Computed values

Calculations on an O atom (neighbours Zn at 1.91 Å (which has 4 O), Zn at 1.93 Å (3 O), In at 2.19 Å (5 O), In at 2.41 Å (6 O); 3.43 Å from the defect) at an O vacancy (charge +2; the missing O was bonded to 2 In and 1 Zn; nearest metals In at 2.0 Å, In at 2.1 Å, Zn at 2.8 Å, Zn at 3.3 Å and Zn at 3.5 Å) in amorphous indium-zinc oxide (1:1 In:Zn) (1 eV line broadening, absolute energy scale set by the measured peak of ZnO) with LAK with a full core hole on r²SCAN geometries (remark: such values missed their lab check; a learned potential made the glass) yield an oxygen K-edge photoabsorption onset (defined by σ reaching 0.25 Mb) of 531.55 eV, an intensity-weighted mean energy of the O K-edge absorption (528–548 eV) of 538.30 eV, a 1st peak energy in O K-XANES (of 4 peaks) of 533.6 eV, an energy of the 2nd of 4 maxima in the oxygen K-edge X-ray absorption spectrum of 539.2 eV, an energy position of peak 3 of 4 in the O K-edge absorption spectrum of 542.2 eV and an energy of the 4th of 4 peaks in the oxygen K-edge X-ray absorption spectrum of 544.0 eV.
Calculations on the band of the rock of BH2 bonded to Ge and Si (mixed with the twist of BH2 bonded to Ge and Si; one mode per cell) at the reacting site after the step B2H6(g) → BH3* + BH3(g) (at the two atoms of one dimer (bare Si and bare Ge)) on otherwise H-covered Si(001)-2×1 (2.4 nm² cell) with rev-vdW-DF2 (remark: the product may have lower forms) yield an ω$_{harm}$ of 595 cm^-1.
With r²SCAN+rVV10, we obtain for SF$_6$(ads) on β-Si$_3$N$_4$(0001), surface termination 6.0 OH/nm² + 6.0 NH/nm² (adsorbed as the whole molecule, 0.67 per square nanometre) (remark: not checked against measurements; the surface is metastable, as it has a lower form) an E$_{slab}$+ads − E$_{slab}$ − E$_{ads}$,free of -0.30 eV.
With RPBE//rev-vdW-DF2, we obtain for AlBrI$_2$* on Al-terminated Al$_3$Ta(110) (remark: the same calculation in rev-vdW-DF2 missed its lab check on binding energies) a harmonic Gibbs free energy of adsorption at 10 Pa and 200 °C of -0.18 eV, a harmonic Gibbs free energy of adsorption at 10 Pa and 300 °C of 0.10 eV and a harmonic Gibbs free energy of adsorption at 10 Pa and 400 °C of 0.37 eV.
Calculations on an O atom (bonded to 2 In, 1 Ga and 1 Zn; 3.53 Å from the defect) at an O vacancy holding one H (charge -1; as H on metal; the missing O was bonded to 1 In and 3 Zn; nearest metals In at 1.6 Å, In at 1.8 Å, Zn at 2.0 Å, Zn at 3.6 Å and In at 3.9 Å) in amorphous InGaZnO4 (cooled at 270 K/ps) with r²SCAN (remark: not checked against measurements; a learned potential made the glass; metals trap two of the electrons, and in HSE06 such forms are almost never as stable as charge +1; includes a lasting rearrangement of the glass; without the cell's charged background, about 0.2 eV higher per unit of positive charge; with the core hole its sign may differ) yield an initial-state O 1s core-level binding energy shift relative to the O average in the defect-free film of 0.42 eV and a ΔE$_B$(O 1s, initial state) with respect to the same site in the defect-free cell of -0.13 eV.
With GGA-PBEsol, we obtain for wurtzite AlN co-doped with Li (4.17% of cation sites) and Ta (4.17% of cation sites) (fully relaxed, single Al$_{44}$Li$_2$Ta$_2$N$_{48}$ SQS) (remark: the same calculation in r2SCAN+rVV10 missed its lab check) an ordinary component of the high-frequency dielectric tensor, E ⊥ c of 4.76 and an optical dielectric constant along the c-axis of 5.07.
Calculations on an O atom (bonded to 2 Ga and 1 Zn; 3.72 Å from the defect) (the higher in coupling of 2 such) at interstitial H (charge +1; as a hydroxyl; nearest metals Zn at 2.4 Å, Zn at 2.6 Å, Zn at 2.9 Å, In at 2.9 Å and In at 3.4 Å) in amorphous InGaZnO_x (In/Ga/Zn molar ratio 1/1/2) with r²SCAN (remark: such values missed their lab check; a learned potential made the glass) yield a C_Q(¹⁷O) of 5.90 MHz and a quadrupolar asymmetry of 0.17.
Calculations on HfI$_4$ on a clean germanium (100) surface, p(2×2) reconstruction with asymmetric (buckled) dimers (adsorbed as the whole molecule, 0.78 per square nanometre) with r²SCAN+rVV10 yield a deformation energy of the surface of 0.63 eV, an adsorbate distortion energy of 1.32 eV, an interaction energy of the strained adsorbate and surface in the distortion/interaction analysis of -3.92 eV, an E$_{ads}$,nl (nonlocal dispersion part of the adsorption energy) of -0.61 eV, a change in zero-point energy upon adsorption of 0.01 eV and a highest harmonic wavenumber of the adsorbate of 247 cm^-1.
Calculations on an O atom (bonded to 3 In; 3.10 Å from the defect) at interstitial H (charge -1; as H on metal; nearest metals Ga at 1.6 Å, In at 2.2 Å, Ga at 3.0 Å, Zn at 3.0 Å and Ga at 3.3 Å) in amorphous InGaZnO_x (In/Ga/Zn molar ratio 2/3/1) with r²SCAN (remark: not checked against measurements; a learned potential made the glass; usually not the lowest form at this charge; includes a lasting rearrangement of the glass; without the cell's charged background, about 0.2 eV higher per unit of positive charge; with the core hole its sign may differ) yield an initial-state O 1s core-level binding energy shift relative to the O average in the defect-free film of -0.26 eV and a ΔE$_B$(O 1s, initial state) with respect to the same site in the defect-free cell of 0.13 eV.
Calculations on the gas-phase reaction SiH2(CH3)2 → SiH2CH3 + CH3 with optB88-vdW//PBE0-D3(BJ) (remark: not checked against measurements) yield a ΔH$_{rxn}$ at 298 K of 357.8 kJ mol⁻¹.
Calculations on a C atom (in C4H8O; bonded to 2 H and 2 C; one of 2 alike) of reacted butanal (turned into C4H9O2 (with OH from the slab, on Si)) on (101) surface of α-cristobalite SiO$_2$ with a single-silanol density of 4.9 nm⁻² (surface concentration Γ = 0.61 nm⁻²) with r²SCAN on r²SCAN+rVV10 geometries (remark: other products may be lower) yield a ground-state partial charge on C from Bader analysis of 0.09 e, a Bader atomic charge q(C) in the core-hole final state, hole charge counted of -1.09 e, an increase in the adsorbate's Bader electron population with the core hole (an overestimate of the charge transfer) of 0.09 and a difference between the highest and lowest initial-state C 1s shifts of like atoms of 0.20 eV.
With GGA-PBEsol, we obtain for N-doped m-Hf$_{0.5}$Zr$_{0.5}$O$_2$ (P21/c), 9.38% of anion sites substituted, with 4.69% compensating O vacancies (fully relaxed, single Hf$_{16}$Zr$_{16}$O$_{55}$N$_6$ SQS) (remark: not checked against measurements) a computed energy gap (counting any defect levels) of 3.33 eV.
Calculations on the O vacancy in TaN(001)/a-HfO$_2$/TaN(001) (distance to the outermost electrode plane 1.9 Å, interface 2, neighbours: 2 Hf, 1 Ta, sheet density 8.0×10¹³ cm⁻²) with GGA-PBEsol (remark: one site in one model; the defect moves or rebonds away from this site; includes a wider rearrangement of the stack; not checked against measurements) yield an E$_{form}$ (E$_F$ = electrode Fermi level, μ referenced to molecular O$_2$) of 5.28 eV, a reaction energy for O scavenging from this site by the electrode, interstitial incorporation in its interior (negative = exothermic) of 4.58 eV, an energy to transfer this site's O onto an already vacant N site of the electrode (negative if energetically favourable) of 3.07 eV and an energy change on moving this site's O atom to the closer interface (negative if energetically favorable) of 0.90 eV.
Calculations on H2 adsorbed on a full inhibitor layer of 3-hexyne (bound by hexyne + H* → C6H11*; 2.7 per nm²) on amorphous TiO2 with 4.1 OH per nm² (1.46 nm² cell, gas at 10 Pa) with transition-state theory on optB88-vdW//r²SCAN+rVV10 (remark: r2SCAN+rVV10 missed its lab check on layers' densities and losses; one patch of a glass that a learned potential made) yield a log10(equilibrium coverage) of the molecularly adsorbed species at 250 °C, as a fraction of sites and with reactions neglected of -7.4.
Calculations on the C11b MoSi$_2$ (1 $\bar{1}$ 0)/(5 $\bar{1}$ $\bar{1}$2) 70° asymmetric grain boundary with r²SCAN (remark: not checked against measurements) yield a GBE of 1.78 J m-2.
Calculations on a single W adatom on Cu(111) with Zn in a quarter of its top layer with transition-state theory on RPBE with r²SCAN+rVV10's prefactor (remark: not checked against measurements; the added element's arrangement is assumed) yield a hopping rate per path in the easiest direction at 25 °C of 1.8e+08 s⁻¹, a hopping rate per path in the easiest direction at 100 °C of 1.1e+09 s⁻¹, a hopping rate per path in the easiest direction at 250 °C of 8.2e+09 s⁻¹ and a hopping rate per path in the easiest direction at 400 °C of 2.5e+10 s⁻¹.
With ωB97M-V//ωB97X-D3(BJ), we obtain for the gas-phase dissociation SiH(OMe)⁻ → Si(OMe) + H⁻ (remark: not checked against measurements) a ΔE of dissociation at 0 K of 2.73 eV.
With r²SCAN+rVV10, we obtain for Te_Se in free-standing monolayer penta-PdSe$_2$ (remark: not checked against measurements) an E$_f$ (q = 0) vs. solid Te and solid Se of 0.12 eV.
With RPBE//rev-vdW-DF2, we obtain for the reaction MoOCl4* → MoOCl3* + Cl* on Mo/N-terminated β-Mo2N(001) (remark: it probably has a faster way to split) an E$_{TS}$ − E$_{IS}$, with the adsorbed reactant as initial state of 0.10 eV and a saddle-point energy with respect to the gaseous reactant of -4.24 eV.
Calculations on C on N's site next to interstitial H in wurtzite AlN (P63mc) (charge +1, spin 1/2, about Cs symmetry, nucleus: H with 1 C at 1.10 Å, part of the defect, 1.1 Å from the atom with the most spin) with HSE yield a ¹H A-tensor principal component of least magnitude of -12.6 MHz, a ¹H A-tensor principal component of second-largest magnitude of -30.8 MHz and a largest-magnitude principal value of the ¹H hyperfine tensor of -67.4 MHz.
Calculations on t-phase Hf$_{0.5}$Zr$_{0.5}$O$_2$ (space group P42/nmc) with 12.5 cation% In and 12.5 cation% Nb (fully relaxed, single Hf$_{12}$Zr$_{12}$In$_4$Nb$_4$O$_{64}$ SQS) with r²SCAN+rVV10 yield an average Bader charge per In atom of 2.03 e, an average Bader charge per Hf atom of 2.74 e, an average Bader charge per Zr atom of 2.70 e, an average Bader charge per Nb atom of 2.86 e and an average Bader charge per O atom of -1.32 e.
Calculations on SiHCl$_3$* → SiHCl$_2$* + Cl* on the Si-terminated NbSi$_2$(10$\bar{1}$2) surface with r²SCAN+rVV10//rev-vdW-DF2 (remark: the same calculation in rev-vdW-DF2 missed its lab check; the path may rise further; only an estimate, as no saddle converged) yield an E$_{TS}$ − E$_{IS}$, with the adsorbed reactant as initial state of 0.03 eV and a saddle-point energy with respect to the gaseous reactant of -0.37 eV.
Calculations on an unsupported (011) nanosheet comprising 8 cationic layers of orthorhombic Pca21-ZrO$_2$ (polar direction c, 38 Å² surface cell with 1 H⁺ attached to the negative face and 1 Cl⁻ to the positive face) with r²SCAN+rVV10 (remark: not checked against measurements) yield a layer-averaged bond length for cation layer 7 (layer 1 at the positive polar face) of 2.154 angstrom and a layer-averaged bond length for cation layer 8 (layer 1 at the positive polar face) of 2.095 angstrom.
Calculations on Hf$_{0.5}$Zr$_{0.5}$O$_2$, tetragonal, S.G. P42/nmc, 6.25% of cation sites occupied by Ge (fully relaxed, single Hf$_{15}$Zr$_{15}$Ge$_2$O$_{64}$ SQS) with r²SCAN (remark: not checked against measurements) yield a shortest lattice parameter of the pseudocubic cell of 5.064 angstrom, an intermediate pseudocubic lattice parameter of 5.068 angstrom and a longest edge of the pseudocubic cell of 5.228 angstrom.
Calculations on the reaction CH3C(CH)O* → CH3CO* + CH* on W(110) with RPBE//rev-vdW-DF2 yield an E$_{TS}$ − E$_{IS}$, with the adsorbed reactant as initial state of 0.52 eV.
Calculations on adsorbed HCN on Ir(111) with optB88-vdW//rev-vdW-DF2 (remark: the same calculation in rev-vdW-DF2 missed its lab check on binding energies) yield a harmonic Gibbs free energy of adsorption at 10 Pa and 200 °C of -0.02 eV, a harmonic Gibbs free energy of adsorption at 10 Pa and 300 °C of 0.23 eV and a harmonic Gibbs free energy of adsorption at 10 Pa and 400 °C of 0.49 eV.
Calculations on the single Shockley stacking fault (1SSF) (2,4) on the (0001) plane of SiC (P6$_3$mc, #186) (6H polytype, stacking in Zhdanov notation, counted towards the silicon face) with r²SCAN yield a planar fault energy of 2.3 mJ/m².
With HSE06 on r²SCAN geometries, we obtain for an O atom (bonded to 4 Zn; 3.02 Å from the defect) at an O vacancy holding one H (charge +1; as H on metal; the missing O was bonded to 4 Zn; nearest metals Zn at 2.0 Å, Zn at 2.0 Å, Zn at 2.0 Å, Zn at 3.0 Å and Zn at 3.4 Å) in amorphous In-Ga-Zn oxide (In:Ga:Zn = 1:1:4) (remark: such values missed their lab check; a learned potential made the glass; the sign means little, as η is near 1) a C_Q(¹⁷O) of 1.77 MHz.
With r²SCAN+rVV10//rev-vdW-DF2, we obtain for C$_2$H$_5$* → CH$_3$* + CH$_2$* on Si-terminated IrSi(011) (b < a < c) (remark: the same calculation in rev-vdW-DF2 missed its lab check) an E$_{TS}$ − E$_{IS}$, with the adsorbed reactant as initial state of 2.00 eV.
Calculations on Na in an interstitial position in alpha-GeTe (R3m, #160) with r²SCAN+rVV10 (remark: this charge state isn't settled) yield a Bader charge on Na for defect charge state q = -1 of 0.80 e.
With r²SCAN with HSE06 band edges, we obtain for O-site H in ZnO (using elemental reference phases for the atomic chemical potentials) (remark: not checked against measurements) a defect formation energy E^f for a mid-gap Fermi level of 2.96 eV and a preferred defect charge q with the electron chemical potential at mid-gap of 1 e.
Calculations on the added Zr atom (originally bonded to 6 F) carrying 1 CH3 (the surface has 1 F fewer) on β-ZrF$_4$(100) with one ZrF$_4$ adunit (surface unit cell of 1.54 nm²) with r²SCAN+rVV10 yield a q$_{Bader}$(Zr) of 2.68 e, a total ligand charge from Bader analysis of -0.43 e, a Zr atom outward displacement of -0.01 angstrom, a shortest bond distance from the Zr atom to the surface of 2.06 angstrom and a remaining back-bond count of the Zr atom to the surface of 4.